First-principles data

r2SCAN+rVV10 gives a bilayer of PtSSe (Se-Pt-S from the bottom) on GaS midway between AbbA BaC and AbbA CbA stacking (sites labeled bottom to top, uppercase for anions and lowercase for cations, strained to the same lattice parameter) (remark: not checked against measurements) an energy relative to AbbA BaC stacking of 15.82 meV per unit cell, an interlayer spacing between the facing atomic planes of 3.332 Å and an electrostatic potential step (vacuum above minus below) of -815.6 mV.

rev-vdW-DF2 gives a vdW heterojunction of 1L CdCl<sub>2</sub> on 1L GaSe with antiparallel AbbA-AcB stacking order (sites labeled bottom to top, uppercase for anions and lowercase for cations, strained to the same lattice parameter) (remark: not checked against measurements; sensitive to the choice of valence shells) an energy relative to AbbA BaC stacking of 58.45 meV per unit cell and an interlayer spacing between the facing atomic planes of 3.743 Å.